First-principles data

vdW-DF-C09 predicts that In4Ga2NSb5 [#156] has an average DOS within approximately ±0.4 eV of the Fermi level of 0.144 states/eV per atom.
DFT-LDA gives AlWN2 [P-6m2] an average DOS within approximately ±0.4 eV of the Fermi level of 0.350 states/eV per atom.